According to r²SCAN+D3(BJ), MgCdZn2O4 [#156] has a CBM effective mass of 0.23 m_0. At the MVS level, MgInAlSe4 [#82] shows a CBM effective mass of 0.28 m_0. At the DFT (PBEsol) level, Zn5Se3Te2 [Imm2] shows a CBM effective mass of 0.09 m_0. At the r²SCAN+SOC level, Ga5PAs4 [#82] shows a CBM effective mass of 0.07 m_0.